{"formula": "Na2HgSiS4", "sg": "I-42m, No. 121", "case": "-4.5% uniaxial deformation along [110], cell otherwise fixed", "xc": "PBEsol", "remark": "without LO-TO splitting", "highest optical phonon frequency at Γ [1/cm]": 550}
{"formula": "ordered CdS0.4Se0.4Te0.2", "sg": "Imm2, No. 44", "xc": "PET-MAD-S 1.6 (machine-learned potential)", "remark": "without LO-TO splitting", "highest optical phonon frequency at Γ [1/cm]": 265}
{"formula": "ordered MoS0.5SeTe0.5", "sg": "Pm, No. 6", "case": "+2% biaxial strain parallel to (001), zero out-of-plane strain", "xc": "HSE06+D3", "remark": "without LO-TO splitting", "highest optical phonon frequency at Γ [1/cm]": 411}
{"formula": "TiMo2Al2", "sg": "P4/mbm, No. 127", "xc": "HSE06", "remark": "without LO-TO splitting", "highest optical phonon frequency at Γ [1/cm]": 529}